Calculated properties

rock-salt thulium monosulfide by DFT (r2SCAN) => root mean square Fermi velocity 9.86 10⁵ m/s, plasma frequency anisotropy ω_p,mid/ω_p,min 1.0
monoclinic In3S4 [C2/m], spin-orbit: if heavy by DFT (r2SCAN) => r2SCAN logarithmically averaged phonon energy ħω_log, with the spin-orbit coupling correction if any 14.7 meV, clean-limit London penetration depth (r2SCAN, with any spin-orbit correction) 76 nm, intrinsic coherence length ξ_0 (r²SCAN, SOC-corrected where applicable) 213 nm, spread of the SC gap Δ(k) over the FS (r2SCAN, incl. any SOC correction) 29 %, λ⟨ω²⟩ (r2SCAN, with any SOC correction) 210 meV²
orthorhombic VNb2O4 [Pnnm] by r2SCAN+U, with PBEsol+U's ε∞ => ε(0) 13.5
BaInO [Pmma] by DFT (r2SCAN) => bulk modulus B_0 55 GPa
tetragonal U2PbO2 [I4/mmm] by DFT (r2SCAN) => maximum local magnetic moment 2.08 μ_B, saturation magnetization 0.00 T, magnitude of the spin polarization at the Fermi level 0.00 %
1T-niobium disulphide by rev-vdW-DF2 => heat of formation -1.11 eV per atom; vs lab value: NbS2 (phase not stated): formation enthalpy = -356 kJ/mol, or -1.23 eV/atom (298.15 K)
CaZn2Si4As6 [P312] by DFT (PBEsol) => rigidity modulus 27 GPa, Young's modulus 73 GPa
MgAl7 [Fm-3m] by DFT (r2SCAN) => bulk modulus B_0 84 GPa
monoclinic Sb4O4BrF3 [Pm] by r2SCAN+rVV10 => calculated density 5.16 g/cm3, decomposition energy ΔE_d (compound minus competing phases) 31 meV atom⁻¹, cohesive energy 3.94 eV per atom
orthorhombic palladium diarsenide (PdAs2) [Pnnm] by DFT (PBEsol) => square-wire resistivity ρ (w = 8 nm, T = 300 K) 38.4 micro-ohm cm
monoclinic Sn2CdO5 [C2/c] by G0W0@r2SCAN (with r2SCAN's spin-orbit coupling added) => calculated spin-orbit-corrected G0W0 minimum direct gap 2.97 eV, calculated G0W0+SOC direct–fundamental gap difference 0.24 eV
rhombohedral GaSiPN4 [R3] by DFT (r2SCAN) => rigidity modulus 113 GPa, Young's modulus 292 GPa
chalcopyrite BeSiP2 by Kwant, on bands from HSE06 with spin-orbit coupling => tunnel diode peak current density J_P -5.4 log₁₀ of A/cm², tunnelling resistance at zero bias 3.3 log₁₀ of Ω cm², J_tunnel at 0.3 V reverse bias -1.8 log₁₀ of A/cm²
Ca2RuC6 [R-3m] by hybrid DFT (HSE06) => calculated lowest direct bandgap 1.72 eV, calculated density 2.88 g/cm3, decomposition energy ΔE_d (compound minus competing phases) 365 meV atom⁻¹
orthorhombic ScSbSe3 [Pnma] by r2SCAN+rVV10 => magnetic moment per atom 0.00 μB/atom
(102)-oriented tetragonal Pd5GeSb surface [P4/mmm] by r2SCAN+rVV10 => electron work function 4.74 eV